Computed values

[HSE06 on r2SCAN geometries] amorphous Ga-Zn-O with Ga:Zn = 1:2, O atom (bonded to 2 Ga and 2 Zn; 3.92 Å from the defect) at an O vacancy holding one H (charge -1; as H on metal; the missing O was bonded to 4 Zn; nearest metals Zn at 1.7 Å, Zn at 2.0 Å, Zn at 2.3 Å, Zn at 2.7 Å and Zn at 3.3 Å) (remark: such values missed their lab check; a learned potential made the glass; it may ionize in a larger cell; metals trap two of the electrons, and in HSE06 such forms are almost never as stable as charge +1; includes a lasting rearrangement of the glass): electric quadrupole coupling constant C_Q of the O-17 nucleus = -3.24 MHz
[LAK on r2SCAN geometries] a-In–Ga–Zn–O with cation ratio In:Ga:Zn = 2:3:1, O atom (bonded to 3 Ga at 1.87 to 1.91 Å), pristine structure from quench run 5 (remark: such values missed their lab check; a learned potential made the glass): electric quadrupole coupling constant C_Q of the O-17 nucleus = 5.51 MHz
[HSE06 on r2SCAN geometries] amorphous In-Zn-O with In:Zn = 1:5, O atom (bonded to 4 Zn; 3.09 Å from the defect) at interstitial H (charge -1; as a hydroxyl; nearest metals Zn at 2.4 Å, Zn at 2.6 Å, Zn at 2.7 Å, Zn at 2.9 Å and Zn at 3.0 Å) (remark: such values missed their lab check; a learned potential made the glass; it may ionize in a larger cell; metals trap two of the electrons, and in HSE06 such forms are almost never as stable as charge +1): electric quadrupole coupling constant C_Q of the O-17 nucleus = -2.21 MHz
[r²SCAN] amorphous In-Ga-O with In:Ga = 1:2, O atom (bonded to 2 In and 2 Ga; to 2 In and 1 Ga without the defect; 2.59 Å from the defect) at an O vacancy with one H 3.6 Å away (charge -1; as H on metal; the missing O was bonded to 1 In and 2 Ga; the metals nearest to the vacant site are In at 1.5 Å, Ga at 1.7 Å, In at 2.5 Å, Ga at 3.0 Å and Ga at 3.3 Å) (remark: such values missed their lab check; a learned potential made the glass; metals trap two of the electrons, and in HSE06 such forms are almost never as stable as charge +1; the sign means little, as η is near 1): electric quadrupole coupling constant C_Q of the O-17 nucleus = -1.44 MHz, asymmetry parameter η of the electric field gradient tensor = 0.93